Calculations on N substituting for O in α-SnO in P4/nmm (under +1.2% of biaxial strain in the (001) plane, 25% N) with PBE+D3(BJ) yield a lattice constant a of 3.883 Å, a lattice constant c of 4.649 Å, a mean distance from the doped site to its 4 nearest neighbours of 2.187 Å and a change in volume per atom of -1.486 %. With DFT-PBE, we obtain for N_C in ZrCu2MgC2 in P4/mmm (12.5% N) a lattice constant a of 4.611 Å, a lattice constant c of 3.787 Å, a mean distance from the doped site to its 2 nearest neighbours of 1.908 Å and a change in volume per atom of -0.774 %. With DFT-r2SCAN, we obtain for N_O (site 3 of 3) in V3TiO8 in Cmmm (1 in 16) a lattice constant a of 6.390 Å, a lattice constant b of 6.640 Å, a lattice constant c of 5.748 Å, a mean distance from the doped site to its 3 nearest neighbours of 1.947 Å and a change in volume per atom of 2.693 %. Calculations on Pb3CdS4 in R-3m with DFT-PBE yield a lattice constant a of 4.159 Å and a lattice constant c of 40.69 Å. Calculations on O_N in ordered Ga0.25Al0.75N in P-43m (1 in 16) with DFT-PBEsol yield a lattice constant a of 4.413 Å, a mean distance from the doped site to its 4 nearest neighbours of 1.983 Å and a change in volume per atom of 0.396 %. Calculations on TiZrN2Cl2 in Pmm2 with PBE+D3(BJ) yield a lattice constant a of 3.394 Å, a lattice constant b of 4.026 Å, a lattice constant c of 7.921 Å, a density of 3.651 g/cm³, a mean distance to the nearest neighbour of 2.208 Å and a mean spacing of the layers of 7.921 Å. Calculations on V substituting for W (next to 2 Re and 6 W) in W6Re in C2/m (16.7% V) with DFT-r2SCAN yield a lattice constant a of 17.98 Å, a lattice constant b of 4.425 Å, a lattice constant c of 2.720 Å, a mean distance from the doped site to its 8 nearest neighbours of 2.692 Å and a change in volume per atom of -2.363 %. Calculations on Pb_Al in rhombohedral perovskite AlBiO3 (1 in 8) with DFT-PBEsol yield a lattice constant a of 5.483 Å, a lattice constant c of 13.34 Å, a mean distance from the doped site to its 6 nearest neighbours of 2.250 Å and a change in volume per atom of 5.294 %.